Calculated properties

Task: estimate the DFT (r2SCAN) result for tetragonal BaWO$_{4}$.
Answer: depth of the self-trapped electron's level 2.50 eV and electron self-trapping energy 1.01 eV

Task: estimate the DFT (r2SCAN) result for Sn$_{3}$SiO$_{4}$(PO$_{4}$)$_{2}$ in #19.
Answer: depth of the self-trapped electron's level 3.53 eV, electron self-trapping energy 1.35 eV and depth of the level of an electron self-trapped on Sn 3.53 eV